{"formula": "HfO2/IrRh interface", "xc": "r²SCAN with HSE06 band edges", "remark": "a learned potential made the glass; doubtful", "hole barrier [eV]": 3.05}
{"formula": "HfO2/crystalline Au interface, interfacial oxygen 4.5 nm⁻²", "xc": "r²SCAN with HSE06 band edges", "remark": "a learned potential made the glass; doubtful", "hole barrier [eV]": 1.245}